Calculated properties

* C4NbTa2W (space group P3m1, trigonal): SCAN density of states within about 0.4 eV of the Fermi level 0.241 states/eV per atom
* AlSi2Y2 (space group Immm, orthorhombic), gallium at the silicon position, doped with 10% gallium: DFT-PBE density of states within about 0.4 eV of the Fermi level 0.484 states/eV per atom
* Al2Cu2Rh (space group R3m, rhombohedral): DFT-PBEsol density of states within about 0.4 eV of the Fermi level 0.470 states/eV per atom
* C2HfTa (space group R-3m, rhombohedral), neutral tantalum on the hafnium site, supercell of 28 atoms: DFT-r2SCAN density of states within about 0.4 eV of the Fermi level 0.262 states/eV per atom
* Si2CGe (space group R3m), Al substituting for Si (3-fold site), under +0.5% of biaxial strain in the (0001) plane (on the ordered crystal's own axes), 12.5% Al: WC density of states within about 0.4 eV of the Fermi level 0.156 states/eV per atom
* C5NTa2W4 (space group Cm, monoclinic): rev-vdW-DF2 density of states within about 0.4 eV of the Fermi level 0.336 states/eV per atom, energy of mixing from TaW2N3 and TaW2C3 in the Amm2 structure -55.22 meV/atom
* AlCo8Ta3 (space group C2/m, monoclinic): DFT-r2SCAN density of states within about 0.4 eV of the Fermi level 0.585 states/eV per atom
* ordered Hf0.25Ti0.75N (space group P4/mmm, tetragonal): DFT-PBE density of states within about 0.4 eV of the Fermi level 0.418 states/eV per atom
* Mo3IrO8 (space group R-3), neutral O interstitial, 24-atom cell: DFT-r2SCAN density of states within about 0.4 eV of the Fermi level 0.291 states/eV per atom, spin polarisation near the Fermi level 83.20 %, net spin moment of the cell 7.951 μB, largest spin moment on one atom 1.004 μB
* ordered Sn0.5Si3.5GeC3 (space group Pm, monoclinic), iron at the silicon position (site 6 of 7), doped with 7.14% iron: r²SCAN+rVV10 density of states within about 0.4 eV of the Fermi level 0.101 states/eV per atom, spin polarisation near the Fermi level -6.99 %
* Ge2Sn (space group P3m1, trigonal), neutral germanium on the tin site (site 2 of 2), supercell of 24 atoms: DFT-PBEsol density of states within about 0.4 eV of the Fermi level 0.091 states/eV per atom
* ordered NbS1.5Se0.5 (space group P3m1, trigonal): GFN1-xTB (tight binding) density of states within about 0.4 eV of the Fermi level 0.976 states/eV per atom
* Se2Ta, 2D sheet: DFT-PBEsol density of states within about 0.4 eV of the Fermi level 0.498 states/eV per atom
* C2MoSi (space group P-4m2, tetragonal): DFT (LDA) density of states within about 0.4 eV of the Fermi level 0.633 states/eV per atom
* C3Hf2Zr (space group P-3m1, trigonal), neutral zirconium-site vacancy, supercell of 24 atoms: DFT-PBEsol density of states within about 0.4 eV of the Fermi level 0.298 states/eV per atom
* Co3Fe4Rh (space group P4/mmm, tetragonal): DFT-PBEsol density of states within about 0.4 eV of the Fermi level 0.813 states/eV per atom, spin polarisation near the Fermi level -54.01 %, largest spin moment on one atom 2.819 μB